Computed values

At the r2SCAN+rVV10 level, the reaction Hf-O + H2 → Hf-H + H-O of one molecule with one Hf-O bond in non-crystalline Hf2Si2O5N2 (at one 2.21 Å bond picked for a low transition state, with the attacked Hf bonded to 6 O, and the leaving O to 3 Hf at angles of 99° and 137° to the bond) (remark: a learned potential made the glass; other bonds change too; the attacked bond doesn't fully break; a higher saddle may lie on the way) shows a ZPE correction to the barrier measured from the separated reactants (free gas and empty glass) of 0.12 eV.
At the LAK + Landauer transport level, Al at the Σ5 (210)[001] symmetric tilt grain boundary in bcc W (substituting for W, 1.11 solute atoms per nm²) (remark: the same calculation in r2SCAN missed its lab check on pure metals' clean boundaries; may not be converged) shows an excess specific resistance relative to the clean boundary of 0.15 fΩ m², an ASR (area-specific resistance) of 1.74 fΩ m², a mean probability of electron backscattering at the interface of 56.6 % and a Landauer conductance divided by cross-sectional area of 0.3243 ×10¹⁵ S/m².
According to ωB97X-D3(BJ), the gas-phase reaction Al(CH3O)2F + CH3OH → Al(CH3O)3 + HF has a length of the first reactant's aluminum–fluorine bond undergoing reaction of 1.65 Å, an Al–F Mayer bond order in the first reactant (reacting bond) of 1.10, a Hirshfeld charge of Al in the first reactant of 0.75 e, an internuclear distance of the reacting H–O bond in the second reactant of 0.96 Å and a Mayer bond order of the second reactant's reacting hydrogen–oxygen bond of 0.98.
At the r2SCAN+rVV10 level, the etch step *ZrF3 + HF(g) → *ZrF3-F + H (on 1 F) (HF splitting its H-F bond; once the site has reacted with 3 HF) on bare monoclinic ZrO2(001) slab (1.07 nm² cell) (remark: the surface is metastable, as it has a lower form) shows a Zr-F distance at the transition state (a bond that the reaction forms) of 2.49 Å and a scissile F–H bond length in the transition structure of 1.01 Å.
According to r2SCAN molecular dynamics, one impact of a neutral 50 eV Ar atom on silicon (100) (clean p(2×2) buckled-dimer starting surface, added fluorine coverage 13.5 nm⁻²) (incident along the normal, aimed at a point 0.1 Å from the middle of the widest gap between the top atoms, on a line that passes 1.44 Å from F 0.5 Å below the top and 0.89 Å from Si 3.5 Å below the top, slab at 0 K, at the moment of the greatest force on the projectile) (remark: the slab is thin for this impact; one trajectory, not a mean) has a depth z of the projectile (z = 0 at the topmost host atom, z > 0 below) of 2.35 Å.
According to RPBE//rev-vdW-DF2, atomic boron adsorbed as a layer on Ir(100) (1.19 nm² cell) (remark: the surface itself rearranges; lies above a mixture of thinner and denser layers in rev-vdW-DF2) has a mean reaction energy per adsorbate for forming the adlayer from BH3(g) and H2(g), at 13.4 nm⁻² of -1.60 eV.
At the binary-encounter-Bethe (BEB) theory on Hartree-Fock orbitals with an ωB97M-V threshold level, gaseous BiI3 (name: bismuth triiodide) (remark: this method missed its lab check) shows a maximum total ionisation cross section by electron impact of 20.3 Å².
According to r2SCAN molecular dynamics, the recoil ejection of H from the surface of aminated m-HfO2(001) with 3.8 NH2 and 3.8 OH per nm², all in bridging positions (kick along the outward normal to the H atom, which has 1 H-O bond to the surface and lies 1.39 Å below the highest atom, 1.06 nm² cell at 0 K, one trajectory after a recoil of 6.002 eV) has an atomic-sphere magnetic moment of the H at t = 40.21 fs of 0.38 Bohr magnetons.
At the r²SCAN level, an O atom (bonded to 1 Ga and 3 Zn; 3.95 Å from the defect) at an O vacancy holding one H (charge +1; as H on metal; the missing O was bonded to 2 Ga and 1 Zn; nearest metals Ga at 1.8 Å, Zn at 2.0 Å, Ga at 2.8 Å, Zn at 3.3 Å and Ga at 3.5 Å) in amorphous In-Ga-Zn-O (In:Ga:Zn = 1:3:2) (remark: such values missed their lab check; a learned potential made the glass; includes a lasting rearrangement of the glass) shows an electric quadrupole coupling constant C_Q of the O-17 nucleus of -1.83 MHz and an EFG asymmetry parameter η of 0.71.
At the LAK with a full core hole on r2SCAN geometries level, an O atom (neighbours Ga at 2.08 Å (which has 5 O), In at 2.14 Å (6 O), In at 2.19 Å (6 O), In at 2.22 Å (6 O)) in amorphous In-Ga oxide (In:Ga = 2:1) (defect-free, quenched sample 6, 1 eV broadening, energy scale calibrated to ZnO's measured peak) (remark: such values missed their lab check; a learned potential made the glass) shows a leading-edge position of the O K-edge XAS at σ_abs = 0.25 Mb of 531.83 eV, a centroid energy of the O K-edge absorption spectrum between 528 and 548 eV of 538.32 eV, an O K-edge XAS peak position (1st of 2 peaks) of 533.6 eV and an energy of the 2nd of 2 maxima in the oxygen K-edge X-ray absorption spectrum of 538.4 eV.
At the PBE0-D3(BJ)/SMD//B3LYP-D4 level, the attack of aqueous F⁻, accompanied by NH4⁺, on SiCN (modeled by the Si(CH3)(NH2)2-NHSiH3 cluster) with rupture of the Si–N bond (3 further explicit waters, etchant at 1 mol/L, its parts already together, associative path) (remark: this method missed its lab check) shows a ΔG(isolated reactants → Si–N cleavage TS4) at 25 °C of 32.9 kJ/mol and a G_rel of the product complex (25 °C, reference: infinitely separated reactants) of -28.0 kJ/mol.
At the ωB97M-V//ωB97X-D3(BJ) level, the gas-phase dissociation CrO2(NEtMe)2 → CrO2(NEtMe) + NEtMe (remark: not checked against measurements; the double hybrid and the other functionals disagree) shows a dissociation energy at 0 K of 2.11 eV.
At the rev-vdW-DF2 level, an ordered monolayer of the thiol C4H10S (R-SH → RS* + ½ H2, R = butyl) on clean Cu(110) (5.58 molecules per nm², 1 per cell) (remark: not checked against measurements) shows a surface work function prior to functionalisation of 4.73 eV.
According to r2SCAN+rVV10, Ge(110), each top Ge atom capped by one H, after adsorption of 0.7 HF nm⁻² (1.36 nm² cell) (remark: a rebuilt layer, which a real surface needn't reach; this method missed its lab check on level shifts) has a valence band maximum of the slab's upper half relative to vacuum of -4.88 eV and a LUMO level of the upper half of the slab relative to vacuum of -3.85 eV.
According to HSE, a vacancy–H defect pair (V(C)–H(i)) in 4H-SiC (on the hexagonal site of C, net spin 1 μB at charge +2 and 0 μB at charge +1, in a metastable form at charge +1) (remark: one charge is never the lowest (negative U); such values missed their lab check) has an emission linewidth at 0 K for electron capture by the +2 charge state of 0.38 eV.
At the DFT-LDA level, Hf0.25Zr0.75O2 (Pca2₁) doped with Ti at 6.25% of the cation sublattice (stress-free, one quasi-random Zr23Hf7Ti2O64 cell, single domain, axis 1 the long one and 3 along the polarization as counted from fluorite) (remark: not checked against measurements) shows an e33 of -1.80 C/m2, an e31 of -1.63 C/m2, an e32 of -1.84 C/m2, an e15 of -0.29 C/m2 and an e24 of 0.81 C/m2.
According to harmonic transition-state theory on optB88-vdW//rev-vdW-DF2, MoOI3* → MoOI2* + I* on the Mo/Si-terminated (110) surface of tetragonal MoSi2 (remark: the same calculation in rev-vdW-DF2 missed its lab check on barriers) has a log₁₀ of the forward rate constant kf (s⁻¹) at 200 °C of 9.8, a log₁₀ of the forward rate constant kf (s⁻¹) at 300 °C of 10.3, a log₁₀ of the forward rate constant kf (s⁻¹) at 400 °C of 10.6 and a log₁₀(k_−1/s⁻¹), reverse step, per site with θ = 1 for each reacting adsorbate, T = 300 °C of 10.8.
According to ωB97X-D3(BJ), the gas-phase reaction Ta(OH)Br4 + H2O → Ta(OH)2Br3 + HBr has a ΔS of reaction at 1 bar and 298 K of -8.2 J/(mol K) and a ΔZPE_rxn of -5.9 kJ/mol.
At the r2SCAN on r2SCAN+rVV10 geometries level, a C atom (bonded to O and Co, and to Si of the surface) of intact adsorbed dicobalt hexacarbonyl tert-butylacetylene on bare NiSi(010), in the setting Pnma, whose b is the shortest axis (coverage 0.44 per nm²) (remark: the thin slab distorts; the surface is metastable, as it has a lower form; partly dissociated, with a bond stretched by over 18%; a bond of the surface opens) shows a net Bader charge of the carbon atom in the ground state of 0.44 e, a Bader charge on C in the core-hole state, including the charge of the hole of -0.20 e and a Bader electrons gained by the adsorbate upon core-hole creation (overestimates the charge transfer) of 0.91.
At the r2SCAN+rVV10 level, a KNbO3(001) thin-film capacitor (polar tetragonal P4mm phase) with Co-terminated CoAl(001) electrodes at zero bias (short circuit) (16 cation planes thick, ending in NbO2 below and KO above, CsCl-type CoAl strained to fit the film, abrupt single-domain model, polarized toward the top interface, reached by spontaneous reversal from the opposite polarity, at the interface that the polarization points toward) (remark: not checked against measurements) shows a film–electrode spacing, measured from the outermost cations to the first electrode plane of 2.26 Å, a rumpling of the electrode's first atomic plane of 0.24 Å, an electrode Bader charge (half nearest the interface) of 0.92 e/nm², a Bader atomic charge averaged over the film's outermost O atoms of -1.16 e and a maximum vertical offset Δz of the film's O from its outermost cations (positive toward the electrode) of 0.20 Å.
At the r²SCAN level, an O atom (of a hydroxyl; neighbours Zn at 2.00 Å (which has 4 O), Zn at 2.05 Å (4 O), Zn at 2.34 Å (5 O); H at 0.981 Å; 0.98 Å from the defect) at interstitial H (charge +1; as a hydroxyl; nearest metals Zn at 2.3 Å, Zn at 2.4 Å, Ga at 2.6 Å, Zn at 2.7 Å and Zn at 3.1 Å) in amorphous oxide of Ga and Zn in the atomic ratio 1:2 (remark: such values missed their lab check; a learned potential made the glass; includes a lasting rearrangement of the glass) shows an electric quadrupole coupling constant C_Q of the O-17 nucleus of -4.78 MHz and an EFG asymmetry parameter η of 0.10.
According to r²SCAN, an O interstitial defect near the Al2SiO5–GaN(0001) interface (3.1 Å into the amorphous Al2SiO5 from interface 2, the N face, (000-1), of GaN against Al2SiO5, bonded to 1 Al + 1 O at charge +1, bonded to 1 Al + 1 Si at charge -2) (remark: one site in one model; shallow levels aren't counted; includes a wider rearrangement of the stack; the defect moves or rebonds away from this site) has a stable charge state at the VBM of GaN of 0.00 e and a q (EF at GaN CBM) of -2 e.
According to ωB97M-V/SMD//B3LYP-D4, the aqueous cleavage of the Si-O bond of Si(CH2NH2)(OH)2-OSiH3 (a cluster model of a low-k film or a silane's monolayer) by OH⁻ (3 further explicit waters, etchant at 1 mol/L, associative path) (remark: this method missed its lab check) has a ΔG of the reactant complex vs. separated reactants (25 °C) of -17.9 kJ/mol, a ΔG at 25 °C from the separated reactants to the first transition state (Si–O bond formation with hydrogen transfer) of 42.2 kJ/mol, a ΔG(separated reactants → intermediate adduct) at 25 °C of 9.1 kJ/mol, a ΔG‡(TS2) with respect to the separated reactants for Si–O bond scission at 25 °C of 26.9 kJ/mol and a G_rel of the product complex (25 °C, reference: infinitely separated reactants) of -6.8 kJ/mol.
According to r²SCAN, interstitial O near the interface of orthorhombic HfO2(100) on amorphous SiO2 (1.2 Å into the amorphous SiO2 from interface 1, bonded to 2 O at charge +2, bonded to 1 Hf + 1 Si at charge -2) (remark: one site in one model; includes a wider rearrangement of the stack; the defect moves or rebonds away from this site; its depth differs with its charge; the same calculation in HSE06 missed its lab check) has an effective correlation energy U for defect charge q = +1 of 1.14 eV and an effective correlation energy U for defect charge q = 0 of 0.93 eV.